DFT results

We ran DFT (r2SCAN) on Mg5Zr (space group P-1) and found that its unscreened free-carrier plasma energy ħω_p is 4.33 eV, its lowest principal unscreened plasma frequency is 3.69 eV, its lowest plasmon energy is 12.31 eV, its plasmonic figure of merit −ε′/ε″ at 633 nm is 0.41, its percentage of solar radiation absorbed by an opaque slab is 32 % and its daylight transmittance of a 10 nm film is 19 %. We ran DFT (r2SCAN) on ZnHf3N2 (space group P63/mmc) and found that its unscreened free-carrier plasma energy ħω_p is 3.53 eV, its lowest plasmon energy is 15.35 eV, its plasmonic figure of merit −ε′/ε″ at 633 nm is 0.24, its percentage of solar radiation absorbed by an opaque slab is 40 %, its daylight transmittance of a 10 nm film is 26 % and its energy width ΔE of the hyperbolic window is 0.00 eV. When the strontium palladium arsenide Sr2Pd6As (space group C2/m, #12) is calculated with DFT (r2SCAN), the unscreened free-carrier plasma energy ħω_p is 3.69 eV, the lowest principal unscreened plasma frequency is 3.18 eV, the plasmonic figure of merit −ε′/ε″ at 633 nm is 0.20, the percentage of solar radiation absorbed by an opaque slab is 44 %, the daylight transmittance of a 10 nm film is 35 % and the energy width ΔE of the hyperbolic window is 0.00 eV. When HfCoSi (space group P4/nmm) is calculated with DFT (r2SCAN), the unscreened free-carrier plasma energy ħω_p is 3.47 eV, the lowest principal unscreened plasma frequency is 3.12 eV, the lowest plasmon energy is 19.22 eV, the plasmonic figure of merit −ε′/ε″ at 633 nm is 0.35, the percentage of solar radiation absorbed by an opaque slab is 45 % and the daylight transmittance of a 10 nm film is 28 %. When La2In3Al (space group Fmmm) is calculated with DFT (r2SCAN), the unscreened free-carrier plasma energy ħω_p is 3.78 eV, the lowest principal unscreened plasma frequency is 3.39 eV, the lowest plasmon energy is 12.48 eV, the plasmonic figure of merit −ε′/ε″ at 633 nm is 0.26, the percentage of solar radiation absorbed by an opaque slab is 44 % and the daylight transmittance of a 10 nm film is 28 %. We ran DFT (r2SCAN) on In5Ga2 intermetallic (space group P4/mbm, #127) and found that its unscreened free-carrier plasma energy ħω_p is 7.62 eV, its lowest principal unscreened plasma frequency is 7.48 eV, its lowest plasmon energy is 11.62 eV, its plasmonic figure of merit −ε′/ε″ at 633 nm is 3.2, its percentage of solar radiation absorbed by an opaque slab is 9 % and its daylight transmittance of a 10 nm film is 14 %. We ran r2SCAN+rVV10 on Ni5SbSe2 (space group I4/mmm, #139) and found that its unscreened free-carrier plasma energy ħω_p is 3.56 eV, its lowest principal unscreened plasma frequency is 1.40 eV, its lowest plasmon energy is 18.50 eV, its plasmonic figure of merit −ε′/ε″ at 633 nm is 0.35, its percentage of solar radiation absorbed by an opaque slab is 42 % and its daylight transmittance of a 10 nm film is 31 %. We ran DFT (r2SCAN) on Mg3Pt2Al intermetallic (space group Fd-3m, #227) and found that its unscreened free-carrier plasma energy ħω_p is 4.19 eV, its plasmonic figure of merit −ε′/ε″ at 633 nm is 0.27, its percentage of solar radiation absorbed by an opaque slab is 37 %, its daylight transmittance of a 10 nm film is 25 % and its mean imaginary dielectric constant ε₂ due to interband transitions at wavelengths of 800 to 2500 nm is 33. When Ba2AuGa3Sn4 intermetallic (space group P-4m2, #115) is calculated with DFT (r2SCAN), the unscreened free-carrier plasma energy ħω_p is 4.63 eV, the lowest principal unscreened plasma frequency is 1.58 eV, the lowest plasmon energy is 11.39 eV, the plasmonic figure of merit −ε′/ε″ at 633 nm is 0.11, the percentage of solar radiation absorbed by an opaque slab is 38 % and the daylight transmittance of a 10 nm film is 20 %. When the palladium copper boride Pd3Cu3B (space group Fd-3m, #227) is calculated with DFT (r2SCAN), the unscreened free-carrier plasma energy ħω_p is 3.81 eV, the plasmonic figure of merit −ε′/ε″ at 633 nm is 0.15, the percentage of solar radiation absorbed by an opaque slab is 35 %, the daylight transmittance of a 10 nm film is 22 % and the mean imaginary dielectric constant ε₂ due to interband transitions at wavelengths of 800 to 2500 nm is 51. We ran DFT (r2SCAN) on Mg2Ni3Ir intermetallic (space group R-3m, #166) and found that its unscreened free-carrier plasma energy ħω_p is 4.15 eV, its lowest principal unscreened plasma frequency is 3.85 eV, its lowest plasmon energy is 12.33 eV, its plasmonic figure of merit −ε′/ε″ at 633 nm is 0.51, its percentage of solar radiation absorbed by an opaque slab is 32 % and its daylight transmittance of a 10 nm film is 24 %. We ran DFT (r2SCAN) on Y2Rh2Al3 intermetallic (space group C2/m, #12) and found that its unscreened free-carrier plasma energy ħω_p is 3.99 eV, its lowest principal unscreened plasma frequency is 3.28 eV, its lowest plasmon energy is 15.05 eV, its plasmonic figure of merit −ε′/ε″ at 633 nm is 0.29, its percentage of solar radiation absorbed by an opaque slab is 42 % and its daylight transmittance of a 10 nm film is 35 %. We ran DFT (r2SCAN) on PtAu2 intermetallic (space group P-3m1, #164) and found that its unscreened free-carrier plasma energy ħω_p is 7.09 eV, its lowest principal unscreened plasma frequency is 6.74 eV, its plasmonic figure of merit −ε′/ε″ at 633 nm is 0.70, its percentage of solar radiation absorbed by an opaque slab is 29 %, its daylight transmittance of a 10 nm film is 28 % and its energy width ΔE of the hyperbolic window is 0.00 eV. When ZnSn4 intermetallic (space group I4/mmm, #139) is calculated with DFT (r2SCAN), the unscreened free-carrier plasma energy ħω_p is 8.94 eV, the lowest principal unscreened plasma frequency is 8.70 eV, the lowest plasmon energy is 13.35 eV, the plasmonic figure of merit −ε′/ε″ at 633 nm is 2.9, the percentage of solar radiation absorbed by an opaque slab is 12 % and the daylight transmittance of a 10 nm film is 23 %. We ran DFT (r2SCAN) on Zr5Al11 intermetallic (space group P4mm, #99) and found that its unscreened free-carrier plasma energy ħω_p is 3.38 eV, its lowest principal unscreened plasma frequency is 1.91 eV, its lowest plasmon energy is 16.40 eV, its percentage of solar radiation absorbed by an opaque slab is 43 %, its daylight transmittance of a 10 nm film is 18 % and its energy width ΔE of the hyperbolic window is 0.00 eV. We ran DFT (r2SCAN) on CaMgIr intermetallic (space group P-62m, #189) and found that its unscreened free-carrier plasma energy ħω_p is 3.09 eV, its lowest principal unscreened plasma frequency is 2.97 eV, its lowest plasmon energy is 8.59 eV, its plasmonic figure of merit −ε′/ε″ at 633 nm is 0.30, its percentage of solar radiation absorbed by an opaque slab is 42 % and its daylight transmittance of a 10 nm film is 29 %. We ran DFT (r2SCAN) on the lanthanum nickel silicide La2Ni3Si2 (space group P21/c, #14) and found that its unscreened free-carrier plasma energy ħω_p is 1.77 eV, its lowest principal unscreened plasma frequency is 1.55 eV, its lowest plasmon energy is 13.77 eV, its percentage of solar radiation absorbed by an opaque slab is 44 %, its daylight transmittance of a 10 nm film is 26 % and its energy width ΔE of the hyperbolic window is 0.00 eV. We ran DFT (r2SCAN) on the yttrium iridium silicide YIr3Si2 (space group Imma, #74) and found that its unscreened free-carrier plasma energy ħω_p is 3.58 eV, its lowest principal unscreened plasma frequency is 2.42 eV, its lowest plasmon energy is 20.09 eV, its percentage of solar radiation absorbed by an opaque slab is 49 %, its daylight transmittance of a 10 nm film is 24 % and its energy width ΔE of the hyperbolic window is 0.07 eV. We ran DFT (r2SCAN) on the scandium magnesium iron carbide Sc2MgFeC (space group P4/mmm, #123) and found that its unscreened free-carrier plasma energy ħω_p is 2.14 eV, its lowest principal unscreened plasma frequency is 2.03 eV, its lowest plasmon energy is 14.19 eV, its percentage of solar radiation absorbed by an opaque slab is 49 %, its daylight transmittance of a 10 nm film is 31 % and its energy width ΔE of the hyperbolic window is 0.00 eV. We ran DFT (r2SCAN) on Y5Pd4Cu intermetallic (space group P4/mmm, #123) and found that its unscreened free-carrier plasma energy ħω_p is 5.47 eV, its lowest principal unscreened plasma frequency is 5.18 eV, its lowest plasmon energy is 11.24 eV, its plasmonic figure of merit −ε′/ε″ at 633 nm is 0.80, its percentage of solar radiation absorbed by an opaque slab is 39 % and its daylight transmittance of a 10 nm film is 51 %. When NbPd5Pt6 intermetallic (space group Immm, #71) is calculated with DFT (r2SCAN), the unscreened free-carrier plasma energy ħω_p is 4.07 eV, the lowest principal unscreened plasma frequency is 3.96 eV, the plasmonic figure of merit −ε′/ε″ at 633 nm is 0.46, the percentage of solar radiation absorbed by an opaque slab is 28 %, the daylight transmittance of a 10 nm film is 14 % and the energy width ΔE of the hyperbolic window is 0.00 eV. When Zn8Ga6Al (space group R-3) is calculated with DFT (r2SCAN), the unscreened free-carrier plasma energy ħω_p is 6.30 eV, the lowest principal unscreened plasma frequency is 6.06 eV, the lowest plasmon energy is 13.49 eV, the plasmonic figure of merit −ε′/ε″ at 633 nm is 1.3, the percentage of solar radiation absorbed by an opaque slab is 16 % and the daylight transmittance of a 10 nm film is 9 %. When MgAu2Zn3 (space group Immm) is calculated with DFT (r2SCAN), the unscreened free-carrier plasma energy ħω_p is 6.50 eV, the lowest principal unscreened plasma frequency is 6.01 eV, the lowest plasmon energy is 10.33 eV, the plasmonic figure of merit −ε′/ε″ at 633 nm is 0.60, the percentage of solar radiation absorbed by an opaque slab is 22 % and the daylight transmittance of a 10 nm film is 19 %. When Cu4Y3Ge2Si2 (space group Immm, #71) is calculated with DFT (r2SCAN), the unscreened free-carrier plasma energy ħω_p is 3.12 eV, the lowest principal unscreened plasma frequency is 2.50 eV, the lowest plasmon energy is 15.48 eV, the percentage of solar radiation absorbed by an opaque slab is 51 %, the daylight transmittance of a 10 nm film is 25 % and the energy width ΔE of the hyperbolic window is 0.00 eV.